a free-standing (011) film of 8 cation layers cut from polar orthorhombic (Pca21) HfO2, polar axis c, with 3 × (O added as a peroxide) on each face per 37 Å² cell | r2SCAN+rVV10 (remark: not checked against measurements; the k-mesh can miss a band edge) | ionization energy at the positive polar face 6.62 eV | ionization potential of the negatively polarized surface 7.87 eV | electron affinity of the positive polar surface 3.77 eV | E_vac − E_CBM at the negative polar face 5.01 eV | theoretical band-gap energy (counting any surface states) 2.85 eV
a free-standing (101) film of 6 cation layers cut from tetragonal (P42/nmc) Hf0.5Zr0.5O2, indexed on a 3.6 × 3.6 × 5.2 Å cell, Hf and Zr in alternate planes, bare, doped with 2 N for O and 1 O vacancy per 45 Å² cell, dopants in the outermost cation layer | r2SCAN+rVV10 (remark: not checked against measurements; the doped film is only metastable; the k-mesh can miss a band edge) | ionization energy of the surface near the dopants 6.32 eV | IE (face away from the dopants) 6.12 eV | E_EA at the dopant-side face 2.97 eV | χ (surface far from the dopants) 2.77 eV | theoretical band-gap energy (counting any surface states) 3.36 eV
a free-standing (001) film of 6 cation layers cut from tetragonal (P42/nmc) ZrO2, indexed on a 3.6 × 3.6 × 5.2 Å cell, with 1 × (O added as a peroxide) on each face per 26 Å² cell | HSE06 on r2SCAN+rVV10 geometries (remark: not checked against measurements; the k-mesh can miss a band edge) | mean IE of the two faces 8.20 eV | electron affinity referenced to the mean vacuum level of the two surfaces 3.21 eV | theoretical band-gap energy (counting any surface states) 4.99 eV
suspended 6-cation-layer-thick TiO₂ membrane cut parallel to the (112) plane of anatase (I41/amd), 1 O removed per 29 Å² of each surface, with 2 F added in place of each | HSE06 on r2SCAN+rVV10 geometries (remark: this method missed its lab check; the k-mesh can miss a band edge) | ionization energy from the bulk VBM averaged over both surfaces 9.59 eV